DFT results

Compound; Case; Theory; Remark; Result
clean TiN(100) surface; "reaction [C4H9S]* + TiBr4 → Br* + [C4H9S]TiBr3 at a full inhibitor layer of butanethiol (bound by BuSH → C4H9S* + ½ H2; 5.6 per nm²), less one molecule per cell,, lateral cell area: 1.78 nm²"; r2SCAN+rVV10; "not checked against measurements; from a constrained structure, not a true saddle; the reference layer relaxed to a lower form"; "TS energy relative to separated reactants 1.33 eV; activation barrier from the adsorbed state 1.82 eV"
hydroxylated monoclinic HfO2(-111), with 2.3 terminal OH and 2.3 bridging OH per nm²; reaction Ru(tmm)(CO)3 → Ru(tmm)(CO)2* + CO (Ru(tmm)(CO)3 = tricarbonyl(trimethylenemethane)ruthenium), 1.31 nm² cell, gas at 10 Pa; transition-state theory on optB88-vdW//r2SCAN+rVV10; r2SCAN+rVV10 missed its lab check on sticking probabilities; "log10 of the net turnover frequency in s⁻¹ at 150 °C, neglecting competing reactions -7.6; log10 of the net turnover frequency in s⁻¹ at 250 °C, neglecting competing reactions -6.3; log10 of the net turnover frequency in s⁻¹ at 350 °C, neglecting competing reactions -5.4; log10 of the net turnover frequency in s⁻¹ at 450 °C, neglecting competing reactions -4.8"
a-SiO2 with an OH site density of 4.1 sites/nm²; "reaction O-[C3H9Si]* + Y(MeCp)3 → O-Y(MeCp)2* + [C3H9Si]MeCp (Y(MeCp)3 = tris(methylcyclopentadienyl)yttrium) at a full inhibitor layer of (dimethylamino)trimethylsilane (bound by SiMe3(NMe2) + H* → SiC3H9* + C2H7N; 2.8 per nm²), lateral cell area: 1.45 nm²"; HSE06-D3(BJ)//r2SCAN+rVV10; "not checked against measurements; one patch of a glass that a learned potential made; the slab has a lower form"; overall reaction energy, separated reactants to separated products 0.77 eV
bare Ru(0001); "reaction [C4H9S]* + Ru(acac)2(CO)2 → [C4H9S]Ru(acac)2(CO)* + CO (Ru(acac)2(CO)2 = bis(acetylacetonato)dicarbonylruthenium) at a full inhibitor layer of butanethiol (bound by BuSH → C4H9S* + ½ H2; 5.7 per nm²), less one molecule per cell,, 1.57 nm² cell, gas at 10 Pa"; transition-state theory on rev-vdW-DF2//r2SCAN+rVV10; "not checked against measurements; from a constrained structure, not a true saddle; the final products' energy is unknown; with estimated vibrations"; "log10 of the net turnover frequency in s⁻¹ at 150 °C, neglecting competing reactions -55.6; log10 of the net turnover frequency in s⁻¹ at 250 °C, neglecting competing reactions -45.6; log10 of the net turnover frequency in s⁻¹ at 350 °C, neglecting competing reactions -38.8"
pristine Cu(111); "reaction Ru(PhEt)(Et-chd) → C16H21Ru* + H* (by C-H scission; Ru(PhEt)(Et-chd) = (1-ethyl-1,4-cyclohexadiene)(ethylbenzene)ruthenium), lateral cell area: 1.48 nm²"; optB88-vdW//r2SCAN+rVV10; not checked against measurements; ΔE_rxn (separated reactants → adsorbed products) -0.26 eV
pristine W(110); "reaction C8H18O3P* → C8H18O2P* + O* at a full inhibitor layer of octylphosphonic acid (bound by OctPO3H2 → PC8H18O3* + ½ H2; 5.4 per nm²), lateral cell area: 1.48 nm²"; transition-state theory on optB88-vdW//r2SCAN+rVV10; "r2SCAN+rVV10 missed its lab check on layers' densities and losses; an unconfirmed saddle; the saddle covers only part of the step; with estimated vibrations"; "forward Arrhenius activation energy at 250 °C 1.03 eV; log10 k_fwd (k_fwd in s⁻¹) at 250 °C 3.6; log10 of the forward rate per site in s⁻¹ at 250 °C, ignoring the reverse reaction 3.6"
a-Al2O3 with an OH site density of 7.2 sites/nm²; "reaction MoCl5 → MoCl4* + Cl* at a full inhibitor layer of (dimethylamino)dimethyl(3,3,3-trifluoropropyl)silane (bound by SiMe2(C2H4CF3)(NMe2) + H* → SiC5H10F3* + C2H7N; 1.8 per nm²), lateral cell area: 1.11 nm²"; rev-vdW-DF2//r2SCAN+rVV10; "not checked against measurements; an unconfirmed saddle; one patch of a glass that a learned potential made; other bonds change too; the slab has a lower form"; "TS energy relative to separated reactants 0.33 eV; activation barrier from the adsorbed state 0.87 eV; ΔE_TS = E_TS(with inhibitor) − E_TS(without inhibitor), best site on each surface 1.74 eV"
β-Si3N4(0001) covered with Cl (6.0 nm⁻²) and NH (6.0 nm⁻²); MoCl5 adsorbed, lateral cell area: 1.50 nm²; r2SCAN+rVV10; -; "supercell dipole moment change due to adsorption, positive when the positive end points to the vacuum -0.06 e Å; ZPE correction to the adsorption energy 0.01 eV; harmonic ΔS of adsorption at 250 °C and 1 bar -165 J/(mol K)"
bare Cu(111) versus methylated amorphous SiO2 (a model of SiOCH), with 2.8 Si-CH3 and 1.4 OH per nm²; initial uptake of dimethylbis(methylcyclopentadienyl)hafnium with no inhibitor, precursor at 10 Pa; transition-state theory on rev-vdW-DF2//r2SCAN+rVV10 (no better than guessing on published processes); "this method missed its lab check on sticking probabilities; first steps on ideal surfaces, not a film's selectivity; one patch of a glass that a learned potential made; the limits are for a further step that takes 1 s or no time; the slab may have a lower form; this approach missed its lab check on selectivity; uptake on Cu(111) may be too high"; "log10 uptake-rate ratio, Cu(111) over SiOCH, at 150 °C (lower bound) -6.1; log10 uptake-rate ratio, Cu(111) over SiOCH, at 250 °C (lower bound) -4.5; log10 uptake-rate ratio, Cu(111) over SiOCH, at 350 °C (lower bound) -3.4; upper estimate of log10 of the uptake rate on Cu(111) relative to SiOCH at 150 °C -3.0; upper estimate of log10 of the uptake rate on Cu(111) relative to SiOCH at 250 °C -2.3; upper estimate of log10 of the uptake rate on Cu(111) relative to SiOCH at 350 °C -1.9"